At the RPBE on r2SCAN geometries level, the recoil ejection of H from the surface of HCl-modified H-Si(110) (originally one H on each top Si, 1.6 HCl/nm² added) (H recoil perpendicular to and away from the surface, site 1.12 Å below the outermost atom, 1 H–Si surface bond, cell area 1.25 nm², 0 K) (remark: the same calculation in r2SCAN missed its lab check on differences between elements' cohesive energies) shows a ΔE for removal of neutral H to infinity (all atoms frozen) of 3.48 eV.